[MACE-MPA-0 (machine-learned potential)] GaAuNiSr (R3m, no. 160): heat of formation = -0.45 eV/atom
[OFR2] BaCaZn2Ga2 (P-3m1): heat of formation = -0.43 eV/atom
[PET-MAD-S 1.6 (machine-learned potential)] Al3BN2As2 (Cm, no. 8): heat of formation = -0.62 eV/atom
[WC] Al2TaTi3C2 (P3m1, no. 156): heat of formation = -0.77 eV/atom
[rVV10] PtHfS3Te (P3m1, no. 156): heat of formation = -0.99 eV/atom
[DFT-LDA] V2PdCuS4 (P-3m1) (remark: doubtful: it includes the strain energy of another functional's geometry): heat of formation = -0.85 eV/atom
[DFT-LDA] InK2RbCl4 (P2/m, no. 10): heat of formation = -1.81 eV/atom
[rVV10] AgAu3TeSe (Cm): heat of formation = 0.01 eV/atom